With r²SCAN, we obtain for tetragonal InBiO2S (P4mm, #99) (on the lattice of BiGaO2S) a wavenumber of the lowest-lying optical phonon at the Brillouin zone centre (negative if imaginary) of 103.7 1/cm, a direction-averaged optical dielectric constant of 6.481, a n_∞ (orientational average) of 2.546 and a refractive index difference n_e − n_o of -0.307.
Calculations on trigonal ZrSi2O6 (P-31m, #162) with GGA-PBEsol yield a static ε_r of 20.0.
Calculations on monoclinic LuLaSi2O7 (C2, #5) with GGA-PBEsol yield a static ε_r of 10.9.
Calculations on Ba4CaSe5 (I4/mmm) with r²SCAN yield a volume of 34.9 Å^3/atom.